Computed values

We ran PBEsol on neutral interstitial H in K2TaNbO6 (potassium tantalum niobium oxide) (P4/mmm, #123) (30-atom supercell) and found that its displacement d_max of the most displaced host atom is 0.184 Å.
When a neutral B vacancy (8-fold site) in LaB4C2 (Amm2, #38) (28-atom supercell) is calculated with PBE, the displacement d_max of the most displaced host atom is 0.154 Å.
When neutral interstitial N in 2H-TaS2 (24-atom supercell) is calculated with PBE+D3(BJ), the displacement d_max of the most displaced host atom is 0.765 Å.
When a neutral native In interstitial in zinc-blende InAs (32-atom supercell) is calculated with PBE, the displacement d_max of the most displaced host atom is 0.130 Å.